Calculated properties

Task: estimate the DFT-r2SCAN result for In2TeS (Fmmm) (+0.5% biaxial strain in the (001) plane).
Answer: longest distance from Te to its first shell of neighbours 2.821 Å and strain normal to the (001) plane -0.349 %

Task: estimate the r²SCAN+D3(BJ) result for tungsten ditelluride (Pmn2_1).
Answer: longest distance from Te to its first shell of neighbours 2.825 Å

Q: What does r²SCAN+rVV10 give for W2Mo2Te5SSe2 (Cm) ((100)-plane biaxial strain: -1.2%)?
A: The longest distance from Te to its first shell of neighbours is 2.725 Å and the strain normal to the (100) plane is 0.611 %.

Q: What does DFT-PBE give for SnGe3SeTe3 (Cm) (-2% biaxial strain in the (001) plane)?
A: The longest distance from Te to its first shell of neighbours is 3.263 Å and the strain normal to the (001) plane is 1.674 %.

Task: estimate the r²SCAN+D3(BJ) result for Pt2S2SeTe (C2/m) (uniaxial [010] strain of +1%).
Answer: longest distance from Te to its first shell of neighbours 2.679 Å and mean transverse strain -0.925 %

Task: estimate the r²SCAN+D3(BJ) result for TaIrTe4 (Pmn21) (+2% biaxial strain in the (001) plane).
Answer: longest distance from Te to its first shell of neighbours 2.974 Å and strain normal to the (001) plane -2.719 %

Q: What does rev-vdW-DF2 give for SnGeSeTe (Pm) (uniaxial [010] strain of -0.8%)?
A: The longest distance from Te to its first shell of neighbours is 3.503 Å and the mean transverse strain is 0.302 %.

Q: What does DFT (LDA) give for Zn3CTe (Pmmm) (at 4 GPa)?
A: The longest distance from Te to its first shell of neighbours is 2.659 Å and the change in volume is -3.910 %.

Task: estimate the DFT-r2SCAN result for Cd4SeTe3 (Pmm2) (-1.5% biaxial strain in the (100) plane).
Answer: longest distance from Te to its first shell of neighbours 2.826 Å and strain normal to the (100) plane 1.480 %

Q: What does DFT-r2SCAN give for Cd4ZnHgTe6 (Pm) (uniaxial [010] strain of +1.5%)?
A: The longest distance from Te to its first shell of neighbours is 2.867 Å and the mean transverse strain is -0.489 %.

Q: What does DFT-PBEsol give for MgMnTe2 (Cm) (+0.75% uniaxial strain along [001])?
A: The longest distance from Te to its first shell of neighbours is 2.808 Å and the mean transverse strain is -0.255 %.

Task: estimate the DFT-PBEsol result for Li2Sr2CTe (Pmn21) (-1.6% uniaxial strain along [100]).
Answer: longest distance from Te to its first shell of neighbours 3.347 Å and mean transverse strain 0.534 %

Task: estimate the r²SCAN+D3(BJ) result for W4S3Se4Te (Cm) (uniaxial [010] strain of +1.6%).
Answer: longest distance from Te to its first shell of neighbours 2.704 Å and mean transverse strain -0.291 %

Task: estimate the DFT-PBE result for Zn4Se3Te (Cm) (uniaxial [010] strain of +3%).
Answer: longest distance from Te to its first shell of neighbours 2.653 Å and mean transverse strain -0.847 %

Task: estimate the DFT-r2SCAN result for HgZn7SeTe7 (Pm) (uniaxial [001] strain of +1%).
Answer: longest distance from Te to its first shell of neighbours 2.792 Å and mean transverse strain -0.230 %

Task: estimate the DFT-PBEsol result for MgCd2HgTe4 (Cm) (uniaxial [001] strain of -1.2%).
Answer: longest distance from Te to its first shell of neighbours 2.818 Å and mean transverse strain 0.405 %

Q: What does rev-vdW-DF2 give for Mo3VS2Te6 (Pmm2) (+3% biaxial strain in the (010) plane)?
A: The longest distance from Te to its first shell of neighbours is 2.803 Å and the strain normal to the (010) plane is -2.459 %.

Task: estimate the DFT-PBE result for CuInSTe (I2_12_12_1).
Answer: longest distance from Te to its first shell of neighbours 2.803 Å

Task: estimate the PBE+D3(BJ) result for InTe (C2/m) (-4.5% biaxial strain in the (001) plane).
Answer: longest distance from Te to its first shell of neighbours 2.886 Å and strain normal to the (001) plane 11.78 %

Q: What does PBE+D3(BJ) give for VPtTe4 (P2/m) (uniaxial [100] strain of -2.4%)?
A: The longest distance from Te to its first shell of neighbours is 2.737 Å and the mean transverse strain is 0.727 %.

Q: What does rVV10 give for Ge4STeSe2 (Pm) ((001)-plane biaxial strain: -1.5%)?
A: The longest distance from Te to its first shell of neighbours is 2.875 Å and the strain normal to the (001) plane is 0.902 %.

Task: estimate the DFT-PBEsol result for Sb2SeTe2 (C2/m) (+1.5% biaxial strain in the (001) plane).
Answer: longest distance from Te to its first shell of neighbours 3.191 Å and strain normal to the (001) plane -1.194 %

Q: What does rVV10 give for SnGe3TeSe3 (Pm) ((001)-plane biaxial strain: +1.6%)?
A: The longest distance from Te to its first shell of neighbours is 2.861 Å.

Q: What does DFT-PBEsol give for silver aluminum telluride (Pm) (uniaxial [100] strain of +1.5%)?
A: The longest distance from Te to its first shell of neighbours is 2.843 Å and the mean transverse strain is -0.599 %.